First-principles data

Calculations on the reaction O-H* + O-Si(OEt)3* → (O)2Si(OEt)2* + EtOH (later ligand exchange; following O-H* + Si(OEt)4 → O-Si(OEt)3* + EtOH; the grafted Si is bonded to one O of the surface) on hydroxylated α-Al2O3(0001) with 15.3 bridging OH/nm² (1.37 nm² surface cell) with r²SCAN+rVV10 yield a ΔE_ZPE of activation of -0.12 eV and a ΔE_ZPE of the reaction, with the products at infinite separation of -0.07 eV.
With RPBE, we obtain for Mo (bcc) sigma-5 (310)[001] symmetric tilt boundary containing Pt (one solute per 0.78 nm² of boundary area) (remark: only its sign in r2SCAN was checked against measurements) a Rice-Wang change in cleavage work per impurity atom (negative when embrittling), impurity at its minimum-energy site on either cleaved surface of -0.86 eV.
With DFT (r2SCAN), we obtain for an O atom (bonded to 2 In and 1 Zn; to 3 In and 1 Zn without the defect; 2.58 Å from the defect) at an O vacancy (charge 0; the missing O was bonded to 2 In and 1 Ga; nearest metals Ga at 1.5 Å, In at 1.8 Å, In at 2.5 Å, Ga at 3.4 Å and Zn at 3.5 Å) in amorphous In-Ga-Zn oxide (In:Ga:Zn = 3:1:2) (remark: not checked against measurements; a learned potential made the glass; with the core hole its sign may differ) an O 1s XPS binding energy shift (initial-state approximation) referenced to the mean of all O sites in the defect-free film of -0.73 eV and an initial-state O 1s core-level binding energy shift relative to the same atom in the defect-free structure of -0.03 eV.
Calculations on the gas-phase dissociative electron attachment e⁻ + RhMeF2 → RhMeF⁻ + F with ωB97M-V//ωB97X-D3(BJ) (remark: not checked against measurements) yield a thermochemical reaction threshold ΔE(0 K) of 1.93 eV.
Calculations on adsorbed PF2O on Ru(0001) with rev-vdW-DF2 yield a sum of net atomic Bader charges over the adsorbate of -0.50 e, an adsorption-induced work function shift Δφ for a surface area of 1.02 nm² per adsorbate of 0.25 eV and a highest unscaled harmonic adsorbate frequency ω_max of 881 1/cm.
Calculations on monoclinic (P21/c) ZrO2 with Co on 6.25% of the cation sites and compensating vacancies on 3.12% of the O sites (stress-free, one quasi-random Zr30Co2O62 cell) with HSE06 on r²SCAN+rVV10 geometries (remark: not checked against measurements) yield a relative energy (polar Pca2_1 phase = 0) of -66.5 meV per formula unit.
Calculations on wurtzite-structure GaN ((0001) film, +3% epitaxial strain) with DFT-LDA (remark: not checked against measurements) yield a lattice constant a of 3.247 angstrom and a cell length c of 5.066 angstrom.
Calculations on the formation of the SiOCl⁺/Cl⁻ ion pair in electron collisions with free SiOCl2 molecules with r²SCAN-D4//ωB97X-D3(BJ) (remark: not checked against measurements) yield a thermochemical reaction threshold ΔE(0 K) of 10.09 eV.
With DFT (PBEsol), we obtain for Ti substituting for Zr in a stack of orthorhombic Hf0.5Zr0.5O2 sandwiched between TiN(111) electrodes (2.8 Å from the electrode's outer plane at interface 1, at a site bonded to 6 O, 6.3×10¹³ per cm²) (remark: one site in one model; includes another atom's leaving its site; not checked against measurements) a formation energy at the electrode's Fermi level (against hcp Ti and hcp Zr) of 0.77 eV.
With HSE06 on r²SCAN geometries, we obtain for a Zn atom (bonded to 5 O at 1.99 to 2.22 Å) in a-In–Ga–Zn–O with cation ratio In:Ga:Zn = 2:3:1 (undefected host, quenched structure no. 2) (remark: such values missed their lab check; a learned potential made the glass) an electric quadrupole interaction constant C_Q(⁶⁷Zn) of 27.4 MHz.
Calculations on Al(C2H5)2(a) → Al(C2H5)(a) + C2H5(a), RhAl(110), Al/Rh termination with RPBE//rev-vdW-DF2 yield an ETS − EIS, with the adsorbed reactant as initial state of 0.22 eV.
Calculations on the reaction HfCpCl3 → C5H4Cl3Hf* + H* (by C-H scission; HfCpCl3 = trichloro(cyclopentadienyl)hafnium) at a full inhibitor layer of acetylacetone (enol) (bound by Hacac → C5H7O2* + ½ H2; 2.7 per nm²) on bare W(110) (1.48 nm² cell) with r²SCAN+rVV10 yield a net Bader charge of the reacting W atom at the TS of 0.34 e, a net Bader charge of the reacting C atom at the TS of -0.29 e and a net Bader charge of the reacting H atom at the TS of -0.13 e.
Calculations on an O atom (bonded to 2 In and 1 Ga; 2.47 Å from the defect) at interstitial H (charge -1; as H on metal; nearest metals Ga at 1.8 Å, In at 2.0 Å, In at 2.7 Å, In at 3.1 Å and In at 3.4 Å) in a-InGaO (In:Ga = 1:1) with LAK on r²SCAN geometries (remark: such values missed their lab check; a learned potential made the glass; usually not the lowest form at this charge; includes a lasting rearrangement of the glass) yield a ¹⁷O C_Q of 4.42 MHz.
Calculations on a nitrogen monovacancy (VN) in Si2N2O (space group Cmc21, no. 36) (charge +2, spin 1/2, about C1 symmetry, nucleus: Si with 1 O at 1.67 Å and 3 N at 1.71 to 1.72 Å, 5.17 Å from the atom with the most spin) with hybrid DFT (HSE06) (remark: this charge is never the stable one; the isotropic part lacks core polarization) yield an eigenvalue of A(²⁹Si) closest to zero of -8.60 MHz, a middle principal silicon-29 HFC value by magnitude of -8.62 MHz and a largest-magnitude principal value of the ²⁹Si hyperfine tensor of -12.3 MHz.
With ωB97M-V/SMD//B3LYP-D4 with 12 explicit outer waters, we obtain for the aqueous equilibrium [In(H2O)6]³⁺ + C2H3O2⁻ ⇌ [In(C2H3O2)(H2O)5]²⁺ + H2O (ligand, in any protonation state: acetate) (remark: this method missed its lab check; the method's mean absolute error on like measurements is 1.8 log units) a log stability constant (log₁₀ K) at 25 °C of 5.1 and a standard reaction Gibbs energy at 25 °C of -29.1 kJ/mol.
With PBE0-D3(BJ)//ωB97X-D3(BJ), we obtain for the gas-phase ion-pair formation e⁻ + PEt2 → PEt⁻ + C2H5⁺ + e⁻ (remark: not checked against measurements) a thermochemical reaction threshold ΔE(0 K) of 10.22 eV.
Calculations on HfCl4 adsorbed on a full inhibitor layer of hexanethiol (bound by HexSH + OH* → C6H13S* + H2O; 4.2 per nm²) on a-HfO2 with a surface OH coverage of 6.7 per nm² (1.19 nm² supercell) with r²SCAN+rVV10 (remark: not checked against measurements; includes a rearrangement of the surface; one patch of a glass that a learned potential made; the adsorbed precursor has a lower state, perhaps behind a barrier) yield a molecular adsorption energy (negative if bound) of -0.76 eV.
Calculations on the wet-etch step in which aqueous NH2OH, reacting through its O, breaks the Si-O bond of Si(OSiH3)2(OH)-OSiH3 (cluster model for SiO2) (3 additional explicit water molecules, 1 M etchant, associative mechanism) with LC-ωPBE-D3(BJ)/SMD//B3LYP-D4 (remark: this method missed its lab check; the change with temperature is unreliable) yield a log10 of the Eyring rate constant per bond (s⁻¹) at 80 °C and 1 M etchant of -2.3.
With optB88-vdW//rev-vdW-DF2, we obtain for the reaction NiO(dmap)* → NiO* + dmap* on Ni(111) (dmap: 1-dimethylamino-2-propoxide) (remark: the same calculation in rev-vdW-DF2 missed its lab check; the saddle has no imaginary mode on a rigid slab; DFT didn't follow the whole path) an ETS − EIS, with the adsorbed reactant as initial state of 1.17 eV.
Calculations on antimony on the ruthenium site (SbRu) in B2 RuAl with DFT (PBEsol) (remark: not checked against measurements) yield an Ω_rel of 9.1 Å^3, a rate of change of formation energy with (001) in-plane biaxial tensile strain of -130 meV/% and a dE_f/dε (uniaxial stress ∥ [100], tensile ε > 0) of -44 meV/%.
With DFT (r2SCAN), we obtain for L12 MgAg3 (space group Pm-3m) (remark: not checked against measurements) a combined area of the spin-up and spin-down Fermi surfaces of 35.6 Å⁻², an average carrier speed at the Fermi level of 14.1 ×10⁵ m/s and a g(EF), electronic density of states per atom at the Fermi level of 0.277 states/(eV atom).
Calculations on the fluorine-magnesium pair (FO–MgIn) in cubic In2O3 (ground-state configuration in each charge state) with HSEsol (remark: the supercell may bias an open shell's anisotropy; not checked against measurements) yield a min. slope of formation energy vs. (001) biaxial tensile strain across orientational variants of the defect, q = +1, EF = VBM of -1 meV/%, a largest (most positive) strain derivative of the formation energy among defect orientations, (001) biaxial tension, charge state +1, Fermi level at the valence band maximum of 54 meV/%, a strain derivative of the defect formation energy for uniaxial stress along [110] (tensile strain positive), charge state +1, EF at the VBM, minimum over defect orientations of -3 meV/% and a formation energy change per unit tensile strain under [110] uniaxial stress, highest value over orientations, q = +1, EF at the valence band maximum of 25 meV/%.
With optB88-vdW//r²SCAN+rVV10, we obtain for an inhibitor layer of aniline (bound by aniline + OH* → C6H6N* + H2O) on a-SiO2 with a surface OH coverage of 4.1 per nm² (1.45 nm² supercell) (remark: r2SCAN+rVV10 missed its lab check on layers' densities and losses; one patch of a glass that a learned potential made; the full layer is unfavourable at 200 °C and 100 Pa; the slab has a lower form; this layer may not form) a reaction energy per newly adsorbed molecule as the surface density rises from 2.8 to 3.4 molecules/nm² of 0.15 eV and a reaction energy per newly adsorbed molecule as the surface density rises from 3.4 to 4.1 molecules/nm² of 0.56 eV.
Calculations on an O atom (neighbours Zn at 1.98 Å (which has 5 O), Zn at 1.99 Å (5 O), Zn at 2.00 Å (5 O), In at 2.12 Å (5 O)) in a-In–Ga–Zn–O with cation ratio In:Ga:Zn = 5:1:6 (no defects, quench #4, broadening = 1 eV, energy calibrated to expt. ZnO peak) with r²SCAN with half a core hole (remark: such values missed their lab check; a learned potential made the glass) yield an O K-edge absorption onset at a cross section of 0.25 Mb of 532.01 eV, an O K-edge XAS centroid (528–548 eV) of 538.91 eV, a location of the 1st of 5 maxima in the O K-edge absorption cross-section of 536.1 eV, an energy of the 2nd of 5 peaks in the O K-edge XANES of 540.6 eV, a position of the 3rd of 5 oxygen K-edge X-ray absorption peaks of 542.3 eV and a X-ray absorption peak energy Ep (O K edge, 4th of 5 peaks) of 544.3 eV.
Calculations on the decomposition SiH2I* → SiH2* + I* over Ni-terminated δ-Ni2Si(100), indexed with b < a < c with harmonic transition-state theory on optB88-vdW//rev-vdW-DF2 (remark: the same calculation in rev-vdW-DF2 missed its lab check on barriers; a pose with a barely broken bond is lower) yield a log10 of the rate constant of the forward reaction in s⁻¹ at 200 °C of 9.5, a log10 of the rate constant of the forward reaction in s⁻¹ at 300 °C of 10.1 and a log10 of the rate constant of the forward reaction in s⁻¹ at 400 °C of 10.5.
With ωB97M-V//ωB97X-D3(BJ), we obtain for the protonolysis reaction SiCl(CH3)3(g) + CH3OH(g) → Si(CH3)3(OCH3)(g) + HCl(g) an Eckart tunneling correction factor for the highest transition state at 100 °C of 1, an Eckart tunneling correction factor for the highest transition state at 200 °C of 1, an Eckart tunneling correction factor for the highest transition state at 300 °C of 1 and an Eckart tunneling correction factor for the highest transition state at 400 °C of 1.
Calculations on the HF-assisted H2O2 oxidation of the Si-Si bond of the Si model cluster SiH2(SiH3)-SiH3 in aqueous solution (+3 explicit H2O, [preassociated etchant] = 1 M, one-step oxidation) with LC-ωPBE-D3(BJ)/SMD//B3LYP-D4 (remark: this method missed its lab check) yield a Gibbs energy of activation at 25 °C taken as the largest increase from the reactants or any preceding minimum of 151.1 kJ/mol and a log10 of the reaction rate per bond in 1/s from the Eyring equation at 25 °C with the preassociated etchant complex at 1 M of -13.7.
Calculations on wurtzite GaN co-doped with Mg (12.5% of cation sites) and Si (12.5% of cation sites) (fully relaxed, single Ga36Mg6Si6N48 SQS, single domain) with r²SCAN+rVV10 (remark: not checked against measurements) yield an elastic stiffness constant C11 of 346 GPa, an elastic stiffness constant C12 of 131 GPa, an elastic stiffness constant C13 of 98 GPa, an elastic stiffness constant C33 of 370 GPa and an elastic stiffness constant C44 of 95 GPa.
With DD-PBE0 on HSE06 geometries, we obtain for N on O's site next to a vacancy of O in InGaZnO4 (space group P2/m) (Ga and Zn ordered in rows, charge 0, spin 1/2, on the O site with 2 Ga and 2 Zn at a mean 1.99 Å and the O site with 2 Ga and 2 Zn at a mean 2.03 Å, about C1 symmetry, nucleus: Ga with 4 O at 1.90 to 2.07 Å, with the most spin) (remark: this charge is never the stable one) a ⁶⁹Ga quadrupolar coupling constant CQ of 26.6 MHz and an atomic spin population (Voronoi partitioning) of 0.312 electrons.
With DFT (PBEsol), we obtain for w-Al0.67Sc0.33N:(Hf,C) with Hf substituting 2.08% of cations and C substituting 2.08% of anions (fully relaxed, single Al31Sc16HfCN47 SQS, single domain) (remark: not checked against measurements) an elastic stiffness constant C11 of 293 GPa, an elastic stiffness constant C12 of 153 GPa, an elastic stiffness constant C13 of 132 GPa, an elastic stiffness constant C33 of 172 GPa and an elastic stiffness constant C44 of 101 GPa.
Calculations on SiH2Cl2 adsorbed on Si-terminated Mo5Si3(110) with detailed balance with unit sticking on optB88-vdW//rev-vdW-DF2 (remark: the same calculation in rev-vdW-DF2 missed its lab check on binding energies) yield a base-10 logarithm of the desorption rate constant in s⁻¹ at 200 °C of 3.4, a base-10 logarithm of the desorption rate constant in s⁻¹ at 300 °C of 5.7 and a base-10 logarithm of the desorption rate constant in s⁻¹ at 400 °C of 7.2.
With HSE06 band edges on the r²SCAN+rVV10 line-up, we obtain for a shorted capacitor of polar (Pca21) Hf0.5Zr0.5O2 (001) between Ta-ended TaN(111) electrodes (8 cation planes thick, ordered alloy, rock-salt TaN strained to fit the film, abrupt single-domain model, polarization counted from cubic fluorite) (remark: this method missed its lab check; an electrode reconstructed) an electron Schottky barrier height with polarization pointing away from the interface of 1.51 eV, a Φn (P pointing toward the interface) of 2.15 eV, a hole barrier height for polarization directed away from the interface of 4.28 eV and a depth of the valence-band maximum below the electrode Fermi level (P toward the interface) of 3.64 eV.